At the PBEsol level, the WRh8(100) surface (#139) (8.1 Å film) shows a surface energy of 2.88 J m⁻².

According to HSE06, the (010) surface of Sr2PdCuAs4 (Amm2) (11.0 Å film) (remark: doubtful: it includes the strain energy of another functional's geometry) has a surface energy of 0.82 J m⁻².

According to AM05, the (100) surface of PtAl3 (Pnma) (13.7 Å film) (remark: doubtful: it includes the strain energy of another functional's geometry) has a surface energy of 1.84 J m⁻².

At the HSE06 level, the Mg2CdZn2Te5(100) surface (#119) (8.9 Å film) shows a surface energy of 0.28 J m⁻².

At the BLYP level, the Cs3H2F(001) surface (#71) (13.0 Å film) shows a surface energy of 0.20 J m⁻².

At the PET-OMat-S (machine-learned potential) level, the Sc6C2Bi3(101) surface (#139) (8.7 Å film) shows a surface energy of 0.81 J m⁻².

According to r²SCAN, the Ni2SnSb(010) surface (#57) (10.2 Å film) has a surface energy of 1.13 J m⁻².

At the PBEsol level, the (100) surface of Ag5Sn (C2/m) (9.5 Å film) shows a surface energy of 0.85 J m⁻².